First-principles data

| compound | case | method | density of states within about 0.2 eV of the Fermi level [states/eV per atom] |
|---|---|---|---|
| GeGa2Se4 | nanosheet | DFT (PBEsol) | 0.187 |